Computed values

Ag2 F12 Sr5 [C2/m]; r²SCAN; energy above hull (E_hull) 105 meV atom⁻¹; cohesive energy per atom 4.82 eV per atom; density 4.58 g/cm³
Na3B3O5(OH)2 [Pnma]; r²SCAN; EFG tensor eigenvalue V_zz for H 3.23 ×10²¹ V/m²; EFG asymmetry parameter η at the H site 0.12; absolute value of the nuclear quadrupole coupling constant of hydrogen 0.223 MHz; highest zero-field quadrupole resonance frequency of the H nuclei 0.174 MHz
Br2 Cl2 Mn1 Tl2 [C2/m]; HSE06; calculated band gap 3.7 eV
Bi1 C1 Y3 [Pm-3m]; r²SCAN; orbital-resolved DOS at E_F for Y 4d (eV⁻¹ per Y atom) 0.82; orbital-resolved DOS at E_F for C 2p (eV⁻¹ per C atom) 0.12; orbital-resolved DOS at E_F for Bi 6s (eV⁻¹ per Bi atom) 0.046; orbital-resolved DOS at E_F for Bi 6p (eV⁻¹ per Bi atom) 0.080
Rb2KF3 [Immm]; r²SCAN; energy above hull (E_hull) 6 meV atom⁻¹; cohesive energy per atom 3.71 eV per atom; density 3.49 g/cm³
C2HK5N4 [P4/ncc]; HSE06; calculated band gap 5.3 eV
Ac1 Np1 O8 Pa2 [I-4m2]; r²SCAN; hole effective mass m_h* in the (001) plane 4.5 mₑ; hole effective mass along [001] 37 mₑ
NaCuSc2Cl8 [P-1]; r2SCAN+rVV10; energy above hull (E_hull) 53 meV atom⁻¹; cohesive energy per atom 4.10 eV per atom; density 2.65 g/cm³
La1 Pt2 Y2 [P4/mbm]; r²SCAN; 400–700 nm absorption cross section per volume of a sphere in water in the small-particle limit 21 μm²/μm³; 700–1350 nm absorption cross section per volume of a sphere in water in the small-particle limit 5.3 μm²/μm³
Cs1 I2 Tl1 [P4/mmm]; r2SCAN shifted to the HSE06 gap + SOC; optical absorption edge at 1 μm⁻¹ (direct transitions only) 3.38 eV; calculated optical absorption onset relative to E_g 0.51 eV; optical absorption edge at 10 μm⁻¹ (direct transitions only) 3.80 eV; α_dir(589 nm) 0.00 per μm; ideal solar conversion efficiency of a 0.5 micron thick PV cell without phonon-assisted absorption 1.6 %
Al2 Hf1 Sc5 [Pbam]; r²SCAN; plasma frequency 2.55 eV; rms electron group velocity at E_F 2.66 ×10⁵ m/s; product of resistivity and mean free path 22.4 ×10⁻¹⁶ Ω m²; smallest intraband plasma frequency 2.35 eV; max. plasma freq. 2.66 eV; resistivity × MFP along the best axis 20.6 ×10⁻¹⁶ Ω m²
C13H18O2 [P-1]; r2SCAN+rVV10; average net Bader charge per C atom 0.15 e; average net Bader charge per H atom 0.02 e; average net Bader charge per O atom -1.19 e
Ba2 Ga1 Ge4 Zn3 [P-4m2]; r²SCAN; avg. Bader vol. (Ba) 25.6 Å³; avg. Bader vol. (Zn) 16.9 Å³; avg. Bader vol. (Ga) 18.9 Å³; avg. Bader vol. (Ge) 24.5 Å³
V8Cr2Ir [C2/m]; r²SCAN; hyperbolic bandwidth 0.00 eV; average interband ε₂ between 800 and 2500 nm 53
Fr2 I3 K1 [P-3m1]; HSE06; calculated direct gap E_g^dir 4.59 eV; calculated E_g (with SOC) 4.23 eV; calculated lowest direct bandgap including spin-orbit interaction 4.23 eV
ZrTi5Ni6 [Cmmm]; r²SCAN; calculated band gap 0.0 eV
Nd4MnOSe6 [P63mc]; r²SCAN; B/G 2.38; longitudinal sound velocity 4.12 km s⁻¹; shear sound velocity 2.14 km s⁻¹; Debye sound velocity v_D 2.40 km s⁻¹; Debye temperature (Θ_D) 248 K; glass limit of κ_lat 0.57 W m-1 K-1
monazite-type SrCrO4; r²SCAN; avg. Bader vol. (Sr) 16.5 Å³; avg. Bader vol. (Cr) 7.1 Å³; avg. Bader vol. (O) 15.6 Å³
Au1 Pt1 Sn2 [P-3m1]; r²SCAN; wavelength of the reflectance dip 710 nm; reflectance at the dip 65 %
Mg2 Sr2 Zn15 [R-3m]; r²SCAN; absolute value of the nuclear quadrupole coupling constant of magnesium 2.60 MHz; highest zero-field quadrupole resonance frequency of the Mg nuclei 0.780 MHz
In2 O1 Ti6 [C2/m]; r²SCAN; closest Ti–O contact distance 2.10 Å; closest Ti–In contact distance 2.92 Å
Al2 Ca1 Ir1 Rh1 [P4/nmm]; r²SCAN; avg. Bader vol. (Ca) 13.3 Å³; avg. Bader vol. (Rh) 25.8 Å³; avg. Bader vol. (Ir) 36.7 Å³; avg. Bader vol. (Al) 7.1 Å³
Ba2LaOsO6 [C2/m]; r²SCAN; energy offset ΔE to the next same-spin valence band 0.24 eV
F1 Li1 Nb2 O6 Yb1 [I-4m2]; r²SCAN; O 2p orbital occupancy per atom 4.9; E_F-referenced center of mass of the occupied O 2p partial DOS -5.41 eV; F 2p orbital occupancy per atom 5.6; E_F-referenced center of mass of the occupied F 2p partial DOS -7.37 eV